{"formula": "Nb2Si", "sg": "I4/mcm", "case": "(101) surface, 7.8 Å film", "xc": "r2SCAN meta-GGA", "work function Φ [eV]": 3.88}
{"formula": "magnesium pyrovanadate", "sg": "P-1", "case": "As_O (site 2 of 7), dopant: As, 7.14%", "xc": "revM11", "theoretical HOMO-LUMO gap [eV]": 7.267, "total spin magnetic moment of the cell [μ_B]": 1, "highest spin moment of any atom [μ_B]": 0.931}